Simulation summary

1. tetragonal NbLa2AsO8 in I-4m2: r²SCAN+rVV10 mixing energy relative to LaNbO4 and LaAsO4 in the I41/amd structure 1.086 meV atom⁻¹